DFT results

Compound; Space group; Case; Theory; Calculated E_gap [eV]
Y5ScN6; C2/m; -; DFT-HSE06; 1.06
Mg4AgCu; I422; -; DFT-HSE06; 0.00
Ti8PbSi3N4; #166; -; DFT-HSE06; 0.00
Mn4CuAl5; #123; (110) face, 7.8 Å thick film; DFT-HSE06; 0.00